Calculated properties

We ran r2SCAN+rVV10 on MoO2Cl2 adsorbed on a full inhibitor layer of pinacolborane (bound by HBpin → BC6H12O2* + ½ H2; 2.6 per nm²), less one molecule per cell, on bare Mo(110) surface (lateral cell area: 1.54 nm²) and found that its shortest distance from the molecule's O to the surface's Mo is 2.06 angstrom, its d_min(Mo_mol–Mo_surf) is 2.32 angstrom, its precursor Mo height above the top non-hydrogen atom of the undisturbed layer is -3.4 angstrom and its net Bader charge on the adsorbed molecule is -2.34 e.